{"formula": "HNMe2 adsorbed on bare InP(110)", "case": "coverage 0.68 per nm², intact", "xc": "r2SCAN+rVV10", "min. d(N–In), adsorbate N to surface In [angstrom]": 2.35, "largest change in d(C–N) from the free to the adsorbed molecule [angstrom]": 0.020, "largest change in d(N–H) from the free to the adsorbed molecule [angstrom]": 0.010}